## InSn (No. 221)
HSE03 results
atomic volume: 27 Å3/atom

## SrRuTeO6 (P312), -0.8% uniaxial strain along [0001]
PBEsol results
magnetic moment per atom: 0.2 μB per atom

## La2O6PbSn (No. 146)
HSEsol+SOC results
computed minimum direct energy gap: 3.744 eV
harmonic mean of the directional hole effective masses: 1.792 m_0

## Hf2TeSe4S2 (C2)
r²SCAN+rVV10 results
atomic volume: 25 Å3/atom

## LuN2OTa (No. 26)
PBEsol results
CBM effective mass: 0.62 m_0

## scandium iodide (No. 148)
PET-OMat-S+D3(BJ) (machine-learned potential) results
lowest zone-center optical phonon frequency (negative if imaginary): 46.22 1/cm

## bismuth tantalate (No. 88)
r²SCAN results
remark: without LO-TO splitting
ω_max(Γ): 808 1/cm

## BeTe2Zn (No. 31), -1.2% uniaxial deformation along [001]
r²SCAN results
unit-cell parameter a: 4.171 Å
cell parameter along the b axis: 8.370 Å
unit-cell parameter c: 5.812 Å
volumetric mass density: 5.395 g/cm3
avg. NN distance r_NN: 2.489 Å
d_min(Be–first shell): 2.443 Å

## skippenite (Bi2Se2Te) (R-3m), +0.75% biaxial strain in the (0001) plane
r²SCAN+D3(BJ) results
unit-cell parameter a: 4.264 Å
unit-cell parameter c: 29.56 Å
volumetric mass density: 7.528 g/cm3
avg. NN distance r_NN: 2.948 Å
d_min(Bi–first shell): 2.875 Å
largest Bi–ligand distance in the first coordination shell: 3.239 Å
expt.: unstrained Bi2Se2Te (skippenite, R-3m): a = 4.183, c = 29.12 Å, density 7.94 g/cm³ (calculated from X-ray cell)

## CGa2S (No. 115)
LDA results
computed E_gap: 0.4 eV

## BaPdRhGe2 (I-4m2)
optB86b-vdW results
remark: doubtful: it relaxed to a cell whose proportions differ from the given one's by over 8%
ΔH_f: -0.7 eV/atom

## GaGe2Zr (No. 139)
HSE06 results
remark: without LO-TO splitting
ω_max(Γ): 214 1/cm